Task: estimate the r²SCAN+rVV10 shifted to the HSE06 gap result for rhombohedral P2Se6Zr in No. 146.
Answer: RI at 589 nm (polarization ⊥ c) 3.39 and index of refraction along c at a wavelength of 589 nm 2.95

Q: What does r²SCAN+U shifted to the HSE06 gap give for monoclinic Ti3V2O9 (titanium vanadium oxide) in No. 15?
A: The index of refraction along c at a wavelength of 589 nm is 2.57, the RI at 589 nm (along b) is 2.61 and the index of refraction for 589 nm light polarized perpendicular to the bc-plane is 2.63.

Task: estimate the r²SCAN+rVV10 shifted to the HSE06 gap result for monoclinic NaLiGaBr3 (sodium lithium gallium bromide) in No. 11.
Answer: principal index of refraction at λ = 589 nm with vibration direction 27° from c 1.94, refractive index for 589 nm light polarised at an angle of 15° to the a-axis 1.98 and RI at 589 nm (along b) 1.98

Task: estimate the r²SCAN+rVV10 shifted to the HSE06 gap result for KCaP in P4/nmm.
Answer: RI at 589 nm (polarization ⊥ c) 2.56 and index of refraction along c at a wavelength of 589 nm 2.52

Task: estimate the r²SCAN shifted to the HSE06 gap result for monoclinic AsLaP in No. 14.
Answer: principal index of refraction at λ = 589 nm with vibration direction 25° from c 3.79, refractive index for 589 nm light polarised at an angle of 41° to the a-axis 4.25 and RI at 589 nm (along b) 4.48

Task: estimate the r²SCAN+rVV10 shifted to the HSE06 gap result for monoclinic K3Se3Si in No. 12.
Answer: principal index of refraction at λ = 589 nm with vibration direction 50° from c 2.07, refractive index for 589 nm light polarised at an angle of 24° to the a-axis 2.16 and RI at 589 nm (along b) 2.16

Experiment gives BiVO4 (phase not stated) a refractive index of 2.45 (single crystal, at 670 nm, mean refractive index).
Task: estimate the r²SCAN shifted to the HSE06 gap result for orthorhombic BiVO4 (bismuth vanadium oxide) in No. 52.
Answer: na(589 nm) 2.44, RI at 589 nm (along b) 2.62 and index of refraction along c at a wavelength of 589 nm 2.64

Task: estimate the r²SCAN shifted to the HSE06 gap result for RbLiHgF6 in P312.
Answer: RI at 589 nm (polarization ⊥ c) 1.87 and index of refraction along c at a wavelength of 589 nm 1.76

Q: What does r²SCAN+U shifted to the HSE06 gap give for triclinic Cl2Ni5O12Se4 in No. 2?
A: The principal index of refraction at λ = 589 nm with vibration direction 23° from c is 1.90, the real part of the refractive index at 589 nm with the electric field 35° off the b axis is 1.95 and the refractive index for 589 nm light polarised at an angle of 49° to the a-axis is 1.96.

Q: What does r²SCAN+U shifted to the HSE06 gap give for orthorhombic BrFeO2Ra in No. 63?
A: The na(589 nm) is 1.95, the RI at 589 nm (along b) is 1.86 and the index of refraction along c at a wavelength of 589 nm is 2.03.

Task: estimate the r²SCAN shifted to the HSE06 gap result for Na3SmTb2S6 in C2/m.
Answer: n(589 nm, E ⊥ ab) 2.24, na(589 nm) 2.38 and RI at 589 nm (along b) 2.38

Q: What does r²SCAN+rVV10 shifted to the HSE06 gap give for triclinic Pt2VS6 (platinum vanadium sulfide) in No. 2?
A: The refractive index at 589 nm nearly normal to the bc plane is 3.31, the real part of the refractive index at 589 nm with the electric field 33° off the b axis is 4.14 and the principal index of refraction at λ = 589 nm with vibration direction 23° from c is 4.42.

Q: What does r²SCAN shifted to the HSE06 gap give for orthorhombic BrCsF4 in No. 71?
A: The na(589 nm) is 1.44, the RI at 589 nm (along b) is 1.77 and the index of refraction along c at a wavelength of 589 nm is 1.78.

Q: What does r²SCAN+rVV10 shifted to the HSE06 gap give for Gd3CI3 in P21/m?
A: The RI at 589 nm (along b) is 1.68, the principal index of refraction at λ = 589 nm with vibration direction 27° from c is 2.05 and the refractive index for 589 nm light polarised at an angle of 25° to the a-axis is 2.90.

Task: estimate the r²SCAN+rVV10 shifted to the HSE06 gap result for tetragonal Cs2Sr2BiP (cesium strontium bismuth phosphide) in No. 99.
Answer: RI at 589 nm (polarization ⊥ c) 3.05 and index of refraction along c at a wavelength of 589 nm 3.18

Task: estimate the r²SCAN shifted to the HSE06 gap result for RaSiO3 in P212121.
Answer: na(589 nm) 1.69, RI at 589 nm (along b) 1.70 and index of refraction along c at a wavelength of 589 nm 1.71

Task: estimate the r²SCAN+rVV10 shifted to the HSE06 gap result for monoclinic Cs2HoTmSe4 (cesium holmium thulium selenide) in No. 10.
Answer: n(589 nm, E ⊥ ab) 2.37, RI at 589 nm (along b) 2.46 and na(589 nm) 2.46

Q: What does r²SCAN+rVV10 shifted to the HSE06 gap give for monoclinic SSe2Zr in No. 11?
A: The n(589 nm, E ⊥ ab) is 3.09, the RI at 589 nm (along b) is 3.34 and the na(589 nm) is 3.72.

Q: What does r²SCAN shifted to the HSE06 gap give for monoclinic Ag2MgO6Se2 in No. 12?
A: The principal index of refraction at λ = 589 nm with vibration direction 25° from c is 1.98, the RI at 589 nm (along b) is 2.12 and the refractive index for 589 nm light polarised at an angle of 48° to the a-axis is 2.23.

Task: estimate the r²SCAN+rVV10 shifted to the HSE06 gap result for triclinic C12H32CuLi2O18 in No. 1.
Answer: principal index of refraction at λ = 589 nm with vibration direction 34° from c 1.53, refractive index for 589 nm light polarised at an angle of 38° to the a-axis 1.55 and index of refraction at 589 nm for light polarized almost perpendicular to the ac-plane 1.58

Task: estimate the r²SCAN shifted to the HSE06 gap result for monoclinic H2O7P2Zn in No. 15.
Answer: principal index of refraction at λ = 589 nm with vibration direction 47° from c 1.60, refractive index for 589 nm light polarised at an angle of 36° to the a-axis 1.61 and RI at 589 nm (along b) 1.67

Q: What does r²SCAN+rVV10 shifted to the HSE06 gap give for orthorhombic C5H9NO2 in No. 19?
A: The na(589 nm) is 1.60, the RI at 589 nm (along b) is 1.61 and the index of refraction along c at a wavelength of 589 nm is 1.57.

Q: What does r²SCAN shifted to the HSE06 gap give for AgInNpS4 in Imma?
A: The na(589 nm) is 2.70, the RI at 589 nm (along b) is 2.88 and the index of refraction along c at a wavelength of 589 nm is 2.76.

Task: estimate the r²SCAN+rVV10 shifted to the HSE06 gap result for LaGdH2I4 in P-6m2.
Answer: RI at 589 nm (polarization ⊥ c) 2.31 and index of refraction along c at a wavelength of 589 nm 2.29

Q: What does r²SCAN shifted to the HSE06 gap give for monoclinic Li4MgO6Te in No. 5?
A: The RI at 589 nm (close to the ab-plane normal) is 1.76, the RI at 589 nm (along b) is 1.77 and the refractive index for 589 nm light polarised at an angle of 5° to the a-axis is 1.77.

Task: estimate the r²SCAN+rVV10 shifted to the HSE06 gap result for monoclinic AcKS4Si in No. 11.
Answer: principal index of refraction at λ = 589 nm with vibration direction 30° from c 2.16, RI at 589 nm (along b) 2.19 and refractive index for 589 nm light polarised at an angle of 12° to the a-axis 2.23

Q: What does r²SCAN+rVV10 shifted to the HSE06 gap give for monoclinic Br3PaS in No. 12?
A: The principal index of refraction at λ = 589 nm with vibration direction 59° from c is 2.40, the RI at 589 nm (along b) is 2.46 and the refractive index for 589 nm light polarised at an angle of 16° to the a-axis is 2.88.

Q: What does r²SCAN+U+rVV10 shifted to the HSE06 gap give for monoclinic Br2Ca3Cl6Mn in No. 12?
A: The principal index of refraction at λ = 589 nm with vibration direction 27° from c is 1.74, the RI at 589 nm (along b) is 1.76 and the refractive index for 589 nm light polarised at an angle of 24° to the a-axis is 1.77.

Task: estimate the r²SCAN shifted to the HSE06 gap result for monoclinic BaGaO5Sb in No. 15.
Answer: principal index of refraction at λ = 589 nm with vibration direction 24° from c 1.86, refractive index for 589 nm light polarised at an angle of 48° to the a-axis 1.90 and RI at 589 nm (along b) 1.91

Q: What does r²SCAN shifted to the HSE06 gap give for NaLiCd2F6 in R3?
A: The RI at 589 nm (polarization ⊥ c) is 1.50 and the index of refraction along c at a wavelength of 589 nm is 1.49.

Q: What does r²SCAN+U shifted to the HSE06 gap give for monoclinic Ca2NiIrO6 (calcium nickel iridium oxide) in No. 14?
A: The refractive index for 589 nm light polarised at an angle of 23° to the a-axis is 3.21, the principal index of refraction at λ = 589 nm with vibration direction 60° from c is 3.40 and the real part of the refractive index at 589 nm with the electric field 18° off the b axis is 3.77.

Q: What does r²SCAN shifted to the HSE06 gap give for AuTiS2 in P63/mmc?
A: The RI at 589 nm (polarization ⊥ c) is 2.35 and the index of refraction along c at a wavelength of 589 nm is 3.64.